| Crystal | Symmetry | System | Theory | Calculated smallest direct gap [eV] | observed |
|---|---|---|---|---|---|
| LuTaN$_{2}$O | #26 | fixed LaTaN$_{2}$O cell | DD-RSH-CAM | 3.179 | - |
| Cd$_{5}$MgSe$_{4}$Te$_{2}$ | #156 | - | SCAN0 | 1.867 | - |
| CsKRb2Li4Te4 | I4mm | +1.5% biaxial strain in the (001) plane, other dimensions held | DD-PBE0 | 3.655 | - |
| KAlSbH | #160 | +2% biaxial strain parallel to (0001) | PBEsol+D4 | 1.842 | - |
| Si | #11 | - | HSE06 | 0.828 | Si (diamond, Fd-3m): smallest direct gap = 3.45 eV (single crystal, onset of direct transitions) |
| Ag2Sc2SeSTe2 | P1 | on the lattice of Ag2In2SeSTe2 | HSE06 | 2.551 | - |
| Be$_{2}$SbN$_{3}$ | #36 | fixed Be$_{2}$PN$_{3}$ cell | evGW0@r²SCAN | 4.194 | - |
| CaMg5Se6 | C2/m | at 2 GPa | HSE06 | 3.505 | - |